DFT results

crystal; method; remark; segregation energy referenced to the solute's lowest-energy site in bulk Cu (negative values favor segregation) [eV]
H diffusion along the Σ13 (320)[001] symmetric tilt grain boundary in fcc Cu; PBEsol; the same calculation in r2SCAN missed its lab check; -0.25